Calculations on cobalt palladium selenide (Co2PdSe4) (C2/m, #12) with PBEsol+DMFT yield a maximum long-time d-shell magnetic moment in the paramagnetic phase of 0.134 Bohr magnetons, a maximum short-time (τ = 0) d-shell moment of 1.379 Bohr magnetons and a mass enhancement m*/m of 1.234.

With DFT (PBEsol), we obtain for titanium tantalum carbide (TiTaC) (P3m1, #156) a formation energy from the elements of -0.64 eV atom⁻¹.

With HSE06+D3(BJ), we obtain for Bi substituting for Ti in TiSe2O6 (R3) (1 in 4) a calculated largest spacing between adjacent energy levels near the Fermi level of 2.557 eV, a calculated energy gap between occupied and unoccupied states of 0.575 eV, a net μ_spin per cell of 1 Bohr magnetons and a largest local spin magnetic moment μ_spin of 0.131 Bohr magnetons.

Calculations on the (100) surface plane of H2V2O5 (C2/m, #12) (11.9 Å slab) with GAM yield a net magnetic moment μ of 0.22 μB per atom.

Calculations on D0c Pt3Al with HSE06 hybrid DFT yield a calculated energy gap of 0.00 eV.

With r2SCAN meta-GGA, we obtain for Fe3Ga2 (R-3m) an average DOS within approximately ±0.2 eV of the Fermi level of 0.586 states/eV per atom, a spin polarization ratio near the Fermi energy of -50.89 % and a largest local spin magnetic moment μ_spin of 2.572 Bohr magnetons.

Calculations on AuAl intermetallic (Cmcm, #63) with rev-vdW-DF2 yield an average DOS within approximately ±0.4 eV of the Fermi level of 0.257 states/eV per atom.

With HISS, we obtain for Pt7Pd2 intermetallic (P-31m, #162) an average DOS within approximately ±0.2 eV of the Fermi level of 1.244 states/eV per atom.